the reaction CH3C(O)CHCCHCH* → CH3C(O)CHCCHC* + H* on Ir(111)
functional: rev-vdW-DF2
remark: this method missed its lab check
activation barrier relative to the adsorbed reactant: 0.53 eV

gaseous Mo(NtBu)2H, name: bis(tert-butylimido)hydridomolybdenum
functional: binary-encounter-Bethe (BEB) theory on Hartree-Fock orbitals with an ωB97M-V threshold
remark: not checked against measurements; Hartree-Fock's electronic state may differ from DFT's
peak electron-impact TICS: 29.4 Å²
incident electron energy at maximum ionization cross section: 76 eV

clean Ru(0001) surface, reaction FC6H4NH2 → C6H5FN* + H* (by C-H scission), surface cell area 1.01 nm²
functional: RPBE//r2SCAN+rVV10
remark: not checked against measurements
reaction energy from the separated reactants to the adsorbed products: -0.38 eV

gas-phase dissociation Ta(vinyl)F4 → Ta(vinyl)F3 + F
functional: B2GP-PLYP-D3(BJ)//ωB97X-D3(BJ)
remark: not checked against measurements
BDE(0 K): 6.14 eV

gas-phase ion-pair formation e⁻ + SiMe2Br → SiMe2⁺ + Br⁻ + e⁻
functional: B2GP-PLYP-D3(BJ)//ωB97X-D3(BJ)
remark: not checked against measurements
0 K thermochemical threshold energy: 7.55 eV

Al3Sc [Pm-3m], free-standing 3.06 nm thick (100) film, 15 atomic layers, both faces Al-terminated
functional: DFT (r2SCAN)
remark: this method missed its lab check on elements' work functions
WF: 4.40 eV

LuGe2 [Cmcm], r2SCAN structure, axes c < a < b
functional: hybrid DFT (HSE06)
ρλ along the a axis at constant λ: 12.2 ×10⁻¹⁶ Ω m²
(ρ₀λ)_b, constant mean free path: 22.9 ×10⁻¹⁶ Ω m²
c-axis ρ₀λ figure of merit in the constant-mean-free-path approximation: 9.44 ×10⁻¹⁶ Ω m²
ρλ (constant λ, from direction-averaged σ): 13.0 ×10⁻¹⁶ Ω m²

first transition state in the aqueous cleavage of the Si-F bond of SiH(SiH3)2-F (a cluster model of silicon after a halogen's etch) by water, 3 further explicit waters, in pure water, associative path; at this point: Si-O forms and 2 H transfers
functional: B3LYP-D4/C-PCM
interatomic distance r(Si-F) for the bond to the departing group: 1.901 Å
imaginary frequency magnitude: 464 cm-1
Si-O distance (forming bond): 1.823 Å
∠(incoming group···central atom–leaving group): 171 deg